formula; space group; system; theory; remark; result
AlScN2; Pmc21, #26; -; r2SCAN; -; "refractive indices for light polarised (along a) 2.318; refractive indices for light polarised (along b) 2.278; refractive indices for light polarised (along c) 2.360"
Zn3TeS2; Cc, #9; -; r2SCAN; -; static dielectric constant 9.6
zinc silicate; I-42m, #121; -; r2SCAN; -; "mean phonon frequency (Zn) 185 cm-1; mean phonon frequency (Si) 589 cm-1; mean phonon frequency (O) 506 cm-1"
Ge3As2P; C2/m, #12; -; r2SCAN and r2SCAN+rVV10; -; highest polar longitudinal frequency 374 cm-1
Sr2LiNH2; Pnma, #62; conduction electrons; r2SCAN with spin–orbit coupling; -; "highest power factor over relaxation time (300 K) 11 ×10¹⁰ W/(m K² s); highest power factor over relaxation time (600 K) 32 ×10¹⁰ W/(m K² s); highest power factor over relaxation time (900 K) 44 ×10¹⁰ W/(m K² s)"
InAuHf; F-43m, #216; -; r2SCAN; signs depend on the cell's orientation; second-harmonic coefficient (d14) -213 pm/V
CuEuTeO6; P-31c, #163; -; r2SCAN; -; "rms displacement at 298 K (Eu, c) 0.066 Å; rms displacement at 298 K (Eu, perpendicular to c) 0.077 Å; rms displacement at 298 K (Cu, c) 0.075 Å; rms displacement at 298 K (Cu, perpendicular to c) 0.061 Å; rms displacement at 298 K (Te, c) 0.066 Å; rms displacement at 298 K (Te, perpendicular to c) 0.057 Å"
BaGa(BO3)F2; P63/m; -; r2SCAN; without LO-TO splitting; highest zone-center phonon frequency 1282 cm⁻¹
Sr6Co(CN2)2N3; P21212; -; r2SCAN; -; "percent change of axes for 1 percent of volume (a) 0.26; percent change of axes for 1 percent of volume (b) 0.38; percent change of axes for 1 percent of volume (c) 0.37"
C20H20MnN2O8; P-1, #2; -; r2SCAN+rVV10; -; "vibrational free energy (50 K) 205 meV/atom; vibrational free energy (100 K) 204 meV/atom; vibrational free energy (200 K) 199 meV/atom; vibrational free energy (298 K) 190 meV/atom; vibrational free energy (600 K) 145 meV/atom; vibrational free energy (1000 K) 47 meV/atom"
pucherite (BVO); -; -; r2SCAN; -; "percent change of axes for 1 percent of volume (a) 0.18; percent change of axes for 1 percent of volume (b) 0.36; percent change of axes for 1 percent of volume (c) 0.46"
Ca3ZnO4; Pmn21; -; r2SCAN; -; "powder d 1.36 pm/V; largest d with pump and harmonic polarised alike 3.15 pm/V; Miller ratio 0.103 pm/V"
Ag3Ga3SiSe8; P-4; -; r2SCAN with spin–orbit coupling; -; undoped Seebeck coefficient (900 K) -668 μV/K
rubidium tetrachlorogallate; Pnma, #62; hole-type charge carriers; HSE06 with spin–orbit coupling; The holes are so heavy that they may hop rather than move in bands, which the calculation assumes; "highest power factor over relaxation time (300 K) 9.4 ×10¹⁰ W/(m K² s); highest power factor over relaxation time (600 K) 11 ×10¹⁰ W/(m K² s); highest power factor over relaxation time (900 K) 11 ×10¹⁰ W/(m K² s)"
SnS; P-1; -; HSE06 with spin–orbit coupling; -; "undoped Seebeck coefficient with scattering by density of states (600 K) -531 μV/K; undoped Seebeck coefficient with scattering by density of states (900 K) -424 μV/K"
lucabindiite (KAs4O6Cl); -; hole-type charge carriers; r2SCAN with spin–orbit coupling; -; "highest power factor over relaxation time (300 K) 25 ×10¹⁰ W/(m K² s); highest power factor over relaxation time (600 K) 38 ×10¹⁰ W/(m K² s); highest power factor over relaxation time (900 K) 42 ×10¹⁰ W/(m K² s)"